an isolated HfO$_2$(111) slab of 5 cation planes constructed from the rhombohedral R3 phase (indexed on a 5.1 × 5.1 × 5.1 Å cell, with 2 × (O replaced by 2 F) on each face per 44 Å² cell, faces named by its polarization as cut) was studied in r²SCAN on r²SCAN+rVV10 geometries (remark: not checked against measurements; the film left that phase as it relaxed, and what it became depends on the search; rough, as the bare film leaves this phase), where its ΔE per O → 2 F exchange vs. the bare slab (HF in, H$_2$O out, negative if favorable) equals -2.283 eV.